First-principles data

InGaSSe [R3m], sheet, 3 layers
functional: PBE+D3(BJ)
remark: doubtful
electron affinity: 4.04 eV

ordered Sn0.25Si0.75C (11-20) surface [P3m1, #156], 8.0 Å film
functional: GGA-PBEsol
electron affinity: 4.74 eV

Ga3PAsSb (010) surface [Imm2, #44], 4.1 Å film
functional: WC
electron affinity: 3.75 eV

MoSeTe [R3m, #160], free-standing 2D crystal, 3 layers
functional: PBE+D3(BJ)
remark: doubtful
electron affinity: 5.04 eV